Simulation summary

Within r2SCAN, TiIrO4 (Cmmm) is found to have a D<sub>calc</sub> of 7.94 g/cm^3, a formation energy with respect to competing phases of 72 meV per atom, a cohesive energy of 5.93 eV/atom and a N(E<sub>F</sub>) of 0.38 per eV per atom.

BaSrZnP2 (Cmc21) was studied in HSE06, where its calculated E<sub>g</sub>^dir equals 1.49 eV and its calculated energy gap including spin-orbit interaction equals 1.28 eV.